Calculated properties

thermal ALD process for TiN with TiCl4 as the first precursor and (CH3)2NNH2 as the second reactant on N- and Ti-co-terminated TiN(100), doses: 10 Pa for 2 s then 100 Pa for 10 s, with 5 s purges; a mean-field microkinetic model on optB88-vdW//rev-vdW-DF2 (worse than guessing on published processes) (remark: this model missed its lab check; the model lacks some of a nitride's states, so a lack of growth may be false; no growth of TiN; that may be false, as this functional puts deposition too far uphill); net number of N atoms deposited per unit area per cycle at 100 °C: 0.00 atoms/nm²; net number of Ti atoms deposited per unit area per cycle at 100 °C: 0.00 atoms/nm²; net number of N atoms deposited per unit area per cycle at 200 °C: 0.00 atoms/nm²; net number of Ti atoms deposited per unit area per cycle at 200 °C: 0.00 atoms/nm²; net number of N atoms deposited per unit area per cycle at 300 °C: 0.00 atoms/nm²; net number of Ti atoms deposited per unit area per cycle at 300 °C: 0.00 atoms/nm²